LiAg3Ru2O6(010) (C2/m), 8.9 Å film; LDA; density of states N(E) averaged over approximately EF ± 0.2 eV 0.563 states/eV per atom; spin polarization near EF -11.58 %; highest spin magnetic moment among all atomic sites 0.964 μ_B
PdGaF6(010) (P-1), 7.5 Å film; r²SCAN; density of states N(E) averaged over approximately EF ± 0.2 eV 0.669 states/eV per atom